yttrium niobium cobalt antimonide YNbCo<sub>2</sub>Sb<sub>2</sub> (P-4m2, #115) | r2SCAN meta-GGA | energy of formation: -0.56 eV per atom
Mg<sub>5</sub>Li<sub>6</sub>Rb<sub>4</sub>H<sub>7</sub>F<sub>13</sub> (Pmmm, #47) | r²SCAN+rVV10 | energy of formation: -2.37 eV per atom